First-principles data

Formula  System  Method  Result
the gas-phase silylation Zn(CH3)2 + SiH4 → Zn(SiH3)(CH3) + CH4  -  ωB97X-D3(BJ)  activation entropy at 298 K and 1 bar (from separated reactants, singlet path) -111.0 J/(mol K); zero-point contribution to the activation enthalpy (from separated reactants, singlet path) -1.6 kJ/mol
gas-phase abstraction Ru(cymene)(chd) + H → Ru(cyclo[C(CH(CH3)2)CHCHC(CH2)CHCH])(chd) + H2  chd: 1,3-cyclohexadiene, cymene: p-cymene  ωB97X-D3(BJ)  activation entropy at 298 K and 1 bar (from separated reactants, doublet path) -96.5 J/(mol K); zero-point contribution to the activation enthalpy (from separated reactants, doublet path) -6.8 kJ/mol
gas-phase oxidative addition MoCp2 + CH3OH → MoH(CH3O)Cp2  -  ωB97X-D3(BJ)  activation entropy at 298 K and 1 bar (from separated reactants, triplet path) -162.0 J/(mol K); zero-point contribution to the activation enthalpy (from separated reactants, triplet path) -5.8 kJ/mol
the gas-phase protolysis Al(CH3)3 + HI → Al(CH3)2I + CH4  -  ωB97X-D3(BJ)  activation entropy at 298 K and 1 bar (from separated reactants, singlet path) -144.6 J/(mol K); zero-point contribution to the activation enthalpy (from separated reactants, singlet path) 4.0 kJ/mol
the gas-phase ligand exchange WOCl4 + Al(C2H5)3 → WO(C2H5)Cl3 + Al(C2H5)2Cl  -  ωB97X-D3(BJ)  activation entropy at 298 K and 1 bar (from separated reactants, singlet path) -200.2 J/(mol K); zero-point contribution to the activation enthalpy (from separated reactants, singlet path) 7.7 kJ/mol
gas-phase abstraction Ir(acac)(CO)2 + H → Ir(CH3C(O)CHC(CH2)O)(CO)2 + H2  acac: acetylacetonate  ωB97X-D3(BJ)  activation entropy at 298 K and 1 bar (from separated reactants, doublet path) -89.3 J/(mol K); zero-point contribution to the activation enthalpy (from separated reactants, doublet path) -6.5 kJ/mol
gas-phase abstraction Ir(EtCp)(chd) + OH → Ir(cyclo[CH2CHCHCHCHCH])(EtCp) + H2O  chd: 1,3-cyclohexadiene  ωB97X-D3(BJ)  activation entropy at 298 K and 1 bar (from separated reactants, doublet path) -141.3 J/(mol K); zero-point contribution to the activation enthalpy (from separated reactants, doublet path) -3.6 kJ/mol
the gas-phase protolysis TiI4 + CH3CH(CH3)OH → Ti(CH3CH(CH3)O)I3 + HI  -  ωB97X-D3(BJ)  activation entropy at 298 K and 1 bar (from separated reactants, singlet path) -165.2 J/(mol K); zero-point contribution to the activation enthalpy (from separated reactants, singlet path) -14.4 kJ/mol
gas-phase insertion reaction of SiH2 with SiH3CH3 giving CH3SiH2SiH3  -  ωB97X-D3(BJ)  activation entropy at 298 K and 1 bar (from separated reactants, singlet path) -138.8 J/(mol K); zero-point contribution to the activation enthalpy (from separated reactants, singlet path) 8.9 kJ/mol
formation of RhH(OH)Cl(CO) from RhCl(CO) and H2O by gas-phase oxidative addition  -  ωB97X-D3(BJ)  activation entropy at 298 K and 1 bar (from separated reactants, singlet path) -138.7 J/(mol K); zero-point contribution to the activation enthalpy (from separated reactants, singlet path) -0.9 kJ/mol
CuI + SiH4 → Cu(SiH3) + HI (silylation, gas phase)  -  ωB97X-D3(BJ)  activation entropy at 298 K and 1 bar (from separated reactants, singlet path) -107.4 J/(mol K); zero-point contribution to the activation enthalpy (from separated reactants, singlet path) -5.5 kJ/mol
NbF5 + Si2Cl6 → Nb(SiCl3)F4 + SiCl3F (silylation, gas phase)  -  ωB97X-D3(BJ)  activation entropy at 298 K and 1 bar (from separated reactants, singlet path) -189.4 J/(mol K); zero-point contribution to the activation enthalpy (from separated reactants, singlet path) 3.4 kJ/mol
WOCl4 + SiHCl3 → WO(SiCl3)Cl3 + HCl (silylation, gas phase)  -  ωB97X-D3(BJ)  activation entropy at 298 K and 1 bar (from separated reactants, singlet path) -170.8 J/(mol K); zero-point contribution to the activation enthalpy (from separated reactants, singlet path) -4.6 kJ/mol
gas-phase reaction HfF4 + HCOOH → Hf(HCOO)F3 + HF  -  ωB97X-D3(BJ)  activation entropy at 298 K and 1 bar (from separated reactants, singlet path) -158.8 J/(mol K); zero-point contribution to the activation enthalpy (from separated reactants, singlet path) 0.4 kJ/mol
the gas-phase protolysis SiH2Cl2 + CH3CH(CH3)OH → SiHCl2OCH(CH3)2 + H2  -  ωB97X-D3(BJ)  activation entropy at 298 K and 1 bar (from separated reactants, singlet path) -178.6 J/(mol K); zero-point contribution to the activation enthalpy (from separated reactants, singlet path) -5.9 kJ/mol
protonolysis reaction TaCl5 + (CH3)2NNH2 → Ta(CH3N(CH3)NH)Cl4 + HCl in the gas phase  -  ωB97X-D3(BJ)  activation entropy at 298 K and 1 bar (from separated reactants, singlet path) -186.7 J/(mol K); zero-point contribution to the activation enthalpy (from separated reactants, singlet path) -8.0 kJ/mol